{"formula": "a-InGaZnO4 obtained at a quenching rate of 3 K ps⁻¹", "case": "O atom (bonded to 2 In and 1 Ga; 2.82 Å from the defect) at an O vacancy holding one H (charge -1; as H on metal; the missing O was bonded to 1 Ga and 2 Zn; nearest metals Ga at 1.8 Å, Zn at 2.0 Å, Zn at 2.7 Å, Ga at 3.0 Å and Ga at 3.3 Å)", "xc": "DFT (r2SCAN)", "remark": "not checked against measurements; a learned potential made the glass; metals trap two of the electrons, and in HSE06 such forms are almost never as stable as charge +1; includes a lasting rearrangement of the glass; without the cell's charged background, about 0.2 eV higher per unit of positive charge; with the core hole its sign may differ", "initial-state O 1s core-level shift (CLS) from the mean O binding energy in the defect-free film [eV]": 0.02, "change in the atom's initial-state O 1s binding energy on introducing the defect [eV]": 0.03}